DFT results

| Formula | Symmetry | Case | Functional | N(E) within ~0.2 eV of E<sub>F</sub> [states/eV per atom] |
|---|---|---|---|---|
| 2H-TaSe<sub>2</sub> | P6<sub>3</sub>/mmc | -2% uniaxial strain along [11-20] | HSE06+D3(BJ) | 0.639 |
| BaSbAs<sub>2</sub> | C2/m | at 1 GPa | WC | 0.113 |